DFT results

crystal, system, functional, remark, result
adsorbed CH3 on Ru(0001), -, r2SCAN+rVV10//rev-vdW-DF2, the same calculation in rev-vdW-DF2 missed its lab check, "surface binding energy of the adsorbate, Eb (negative if bound) -2.46 eV; reaction energy of formation from gaseous CH4 and gaseous H2 -0.12 eV"
atomic N adsorbed on α-cristobalite SiO2(101) with 4.9 F per nm², θ = 0.61 nm⁻², ωB97M-V//r2SCAN+rVV10, "not checked against measurements; at best metastable, as a reacted form is lower in r2SCAN+rVV10; a bond of the surface opens", "adsorption energy, negative when adsorption is favourable -0.13 eV; adsorption energy relative to ½ N2 4.88 eV"
SiCl4 on clean Si0.5Ge0.5(100)-p(2×2) with buckled dimers, "undissociated, 0.82 molecules/nm²", RPA@PBEsol//r2SCAN+rVV10, "not checked against measurements; one random arrangement of the alloy; at best metastable, as a reacted form is lower in r2SCAN+rVV10", "adsorption energy, negative when adsorption is favourable -0.38 eV"
C2H4 on an a-Si3N4 slab with 4.3 NH2 and 4.3 NH per nm², "undissociated, 0.86 molecules/nm²", HSE06-D3//r2SCAN+rVV10, "not checked against measurements; one small patch, and a learned potential made the glass; the surface is metastable, as it has a lower form; at best metastable, as a reacted form is lower in r2SCAN+rVV10", "adsorption energy, negative when adsorption is favourable -0.38 eV"
"Cl(ads) on bare In0.5Ga0.5As(110), atomic adsorption", θ = 0.69 nm⁻², RPBE-D3//r2SCAN+rVV10, the same calculation in r2SCAN+rVV10 missed its lab check; the alloy is an ordered stand-in, "adsorption energy, negative when adsorption is favourable -2.49 eV; adsorption energy relative to ½ Cl2 -1.20 eV"
H2S adsorbed on fluorinated α-Al2O3(0001) with 5.1 terminal F and 5.1 bridging F per nm², "undissociated, 0.73 molecules/nm²", r2SCAN+rVV10, not checked against measurements, "adsorption energy, negative when adsorption is favourable -0.69 eV"
H2O2 adsorption on Si(100)-2×1 with a single H on each atom of every dimer, "undissociated, 0.85 molecules/nm²", rev-vdW-DF2//r2SCAN+rVV10, "not checked against measurements; at best metastable, as a reacted form is lower in r2SCAN+rVV10", "adsorption energy, negative when adsorption is favourable -0.27 eV"
"GeH4/hydroxylated bixbyite Y2O3(111), bridging OH density 3.1 nm⁻²", "undissociated, 0.52 molecules/nm²", RPBE-D3//r2SCAN+rVV10, not checked against measurements, "adsorption energy, negative when adsorption is favourable -0.38 eV"
"AlCl3 adsorbed on fluorinated monoclinic HfO2(001), with 7.6 bridging F per nm²", "coverage 0.95 per nm², intact", RPBE-D3//r2SCAN+rVV10, "not checked against measurements; one of several forms of this termination; counts from the monomer, though the vapour can be largely dimers; the surface is metastable, as it has a lower form", "adsorption energy, negative when adsorption is favourable -1.72 eV"
AlCl3 adsorbed on Al/Ni-terminated NiAl(110) precovered with 12.8 Al per nm², 0.94 nm² cell, optB88-vdW//rev-vdW-DF2, the same calculation in rev-vdW-DF2 missed its lab check on clean surfaces, "surface binding energy of the adsorbate, Eb (negative if bound) -1.72 eV; coverage-induced change in adsorption energy from the clean surface (positive if weaker) 0.01 eV"
Sn(NMe2)4 adsorbed on a free monolayer of MoS2, "undissociated, 0.72 molecules/nm²", RPBE-D3//r2SCAN+rVV10, not checked against measurements, "adsorption energy, negative when adsorption is favourable -0.82 eV"
"MoF6 adsorbed on TiN(111), with a full layer of NH in the places of the next N", "coverage 1.08 per nm², intact", rev-vdW-DF2, not checked against measurements; an idealized termination, "adsorption energy, negative when adsorption is favourable -1.65 eV"